Calculations on Au incorporated on the Zn sublattice (Au_Zn) in sphalerite (zinc monosulfide) with DFT-r2SCAN yield a nearest-neighbor Au-S distance (charge state +1) of 2.40 Å, an off-center displacement of Au (charge state +1) of 0.18 Å, a nearest-neighbor Au-S distance (charge state 0) of 2.44 Å, an off-center displacement of Au (charge state 0) of 0.09 Å, a nearest-neighbor Au-S distance (charge state -1) of 2.38 Å and an off-center displacement of Au (charge state -1) of 0.41 Å.